## amorphous oxide with a metal composition of In:Ga:Zn = 5:1:6, In atom (neighbours O at 2.10, 2.11, 2.12, 2.14 and 2.18 Å; nearest metal Zn at 2.96 Å; 4.4 Å from the defect) at an O vacancy (charge +1; the missing O was bonded to 1 In and 3 Zn; nearest metals Zn at 1.8 Å, In at 2.0 Å, Zn at 2.5 Å, Zn at 2.8 Å and Zn at 3.7 Å)
r2SCAN results
remark: not checked against measurements; a learned potential made the glass; it may ionize in a larger cell; this method's Ga and In couplings were 30 to 70% too small in two measured radicals; the isotropic part lacks core polarization; this form is never the stable one in HSE06
isotropic hyperfine interaction with the indium-115 nucleus: 57.0 MHz
A_min(¹¹⁵In) (hyperfine principal value of smallest magnitude): 55.5 MHz
¹¹⁵In hyperfine coupling tensor principal component (intermediate in magnitude): 56.1 MHz
¹¹⁵In hyperfine coupling tensor principal component (largest in magnitude): 59.2 MHz

## Br–Rb pair (neutral atoms, isolated), lowest electronic state found, head-on collision, vs. center-of-mass energy
scalar-relativistic PBE0 results
remark: not checked against measurements
minimum interatomic separation R_min in a collision at 1 eV: 2.073 Å
minimum interatomic separation R_min in a collision at 3 eV: 1.980 Å
minimum interatomic separation R_min in a collision at 10 eV: 1.774 Å
minimum interatomic separation R_min in a collision at 30 eV: 1.485 Å
minimum interatomic separation R_min in a collision at 100 eV: 1.149 Å
minimum interatomic separation R_min in a collision at 300 eV: 0.868 Å

## the reaction SiHF2* → SiF2* + H* on Si-terminated PtSi(011) (axes b < a < c)
harmonic transition-state theory on rev-vdW-DF2 results
remark: this method missed its lab check on barriers
log₁₀ of the forward rate constant kf (s⁻¹) at 200 °C: 8.0
log₁₀ of the forward rate constant kf (s⁻¹) at 300 °C: 8.7
log₁₀ of the forward rate constant kf (s⁻¹) at 400 °C: 9.2
common logarithm of the rate constant of the back reaction in s⁻¹ per site, at 300 °C and unit coverages: 6.1

## amorphous Al2O3 with 7.2 F atoms/nm², Xe atom (no bond to the surface) of reacted XeF2 (split into Xe (with no bond to the surface) and 2 × F (on Al)), θ = 0.90 nm⁻²
PBEsol ΔSCF on r2SCAN+rVV10 geometries results
remark: its lab check passed, but had no case like this; one small patch, and a learned potential made the glass; the surface is metastable, as it has a lower form; other products may be lower
Xe 3d5/2 XPS binding energy referred to the vacuum level of the surface before adsorption and calibrated to a single measured peak: 675.81 eV

## the aqueous oxidation of the Si-H bond of Si(SiH3)(OH)2-H (a cluster model of silicon) by peracetic acid, 3 further explicit waters, etchant at 1 mol/L, an alternative to the lowest path found, one-step oxidation
r2SCAN-D4/SMD//B3LYP-D4 results
remark: this method missed its lab check
largest free energy barrier at 25 °C measured from the reactants or any preceding minimum: 55.1 kJ/mol

## loss of one F atom from adsorbed MoF3 to the Mo(110) surface, leaving MoF2* and F*
rev-vdW-DF2 results
Mo-F bond length in the transition state (breaking bond): 2.26 Å
abs(ν_imag) at the TS, rigid slab: 93 1/cm
q_ads(TS), net Bader charge: -1.19 e
zero-point vibrational energy correction to the forward reaction barrier: -0.03 eV

## an O vacancy with added H near the interface of amorphous HfO2 on amorphous InGaZn4O7, 0.9 Å into the amorphous InGaZn4O7 from interface 2
TASK results
remark: one site in one model; one charge is only metastable; the glass itself may hold the carrier; the passivant doesn't stay bonded at the defect; a nearby site is lower; a lower state of another sort isn't counted; includes a wider rearrangement of the stack; its depth differs with its charge; the same calculation in HSE06 missed its lab check
ε(+3/+2) − E_VBM, a-InGaZn4O7: -0.84 eV

## amorphous In-Ga-Zn oxide (In:Ga:Zn = 3:1:2), O atom (bonded to 3 In and 1 Ga at 1.93 to 2.31 Å), defect-free, quenched sample 5
r2SCAN with semicore states results
remark: such values missed their lab check; a learned potential made the glass
C_Q(¹⁷O): -2.60 MHz

## clean (0001) surface of ruthenium, dicarbonyl(cyclopentadienyl)cobalt adsorbed on a full inhibitor layer of aniline (bound by aniline → C6H6N* + ½ H2; 1.9 per nm²), less one molecule per cell,, cell footprint 1.57 nm²
r2SCAN+rVV10 results
minimum interatomic distance between C of the adsorbed molecule and Ru of the substrate surface: 2.07 Å
precursor Co height relative to the top of the undisturbed layer (highest heavy atom): 0.0 Å
Bader charge of the adsorbate: -1.18 e

## the reaction CH3N(CH2)CH2CN(CH)CH3* → CH3N(CH)CH2CN(CH)CH3* + H* on Al/Co-terminated CoAl(110)
rev-vdW-DF2 results
remark: this method missed its lab check
activation energy (Ea) relative to the adsorbed reactant state: 0.49 eV

## clean TiN(100) surface, etch step *NH2 + *NH → *N + NH3(g) (NH3 forming from NH2 and a neighbouring NH; once the site has reacted with 3 HF), simulation cell with a 1.16 nm² cross-section parallel to the surface
r2SCAN+rVV10 results
r(N-H) at the TS, bond formed: 1.38 Å
interatomic N-H distance in the activated complex (bond cleaved by the reaction): 1.20 Å
N-Ti interatomic distance at the saddle point, shorter of two bonds the reaction breaks: 2.13 Å
N-Ti distance at the transition state, a bond that the reaction breaks, longer of two: 2.80 Å
lower bound on the barrier's imaginary frequency along the reaction coordinate at the transition state: 1046 1/cm

## gas-phase reaction Al(N(CH3)2)2F → Al(N(CH3)2)(CH3N)F + CH3
rev-vdW-DF2//PBE0-D3(BJ) results
remark: not checked against measurements
enthalpy of reaction at 298 K: 358.9 kJ/mol